Simulation summary

α-cristobalite SiO2 (101) with silanol number αOH = 4.9 nm⁻² (single silanols), B atom (in BBr2; bonded to 2 Br, and to O of the surface) of the adsorbed product of the step O-H* + BBr3 → O-BBr2* + HBr, 0.61 nm⁻² coverage
functional: r2SCAN ΔSCF on r2SCAN+rVV10 geometries
remark: its lab check passed, but had no case like this; the product may have lower forms
EB(B 1s) (adsorbate-free surface E_vac = 0, calibrated to one experimental line): 198.84 eV